{"compound": "Sn2Pt2S7Te", "space_group": "Cm, monoclinic", "method": "LDA", "hole mass (harmonic mean over directions) [m_e]": 0.384}
{"compound": "SnGeSiO6", "space_group": "P312, trigonal", "system": "(0001) biaxial strain, ε∥ = -4.5%, ε⊥ = 0", "method": "SevenNet-l3i5 (machine-learned potential)", "energy relative to the unstrained cell [meV/atom]": 68.64, "mean in-plane stress, positive in tension [GPa]": -26.89}
{"compound": "Rb2PbCd2Se4", "space_group": "C2/m, monoclinic", "system": "+2% uniaxial deformation along [010]", "method": "PBEsol", "static dielectric constant": 22.1}
{"compound": "SnGe7", "space_group": "P-4m2, tetragonal", "method": "HSE06", "volume [Å³/atom]": 24.4}